formula; symmetry; method; T_c (aniso. Eliashberg) [K]
ThCoP; I4_1md, no. 109; anisotropic Eliashberg theory in PBEsol; 0.5
CaYRh4; F-43m, no. 216; anisotropic Eliashberg theory in PBEsol; 0.5
LaPdP; P6_3/mmc, no. 194; anisotropic Eliashberg theory in PBEsol; 0.0
LaRh6Si4; P-6m2, no. 187; anisotropic Eliashberg theory in PBEsol; 0.0